Al5 Ga1 P5 Sb1 in P3m1, #156; GFN1-xTB (tight binding); volume per atom: 22.2 Å³ per atom
Ta1 Ti1 W2 in Imm2, #44; DFT-PBEsol; ΔHf: -0.07 eV/atom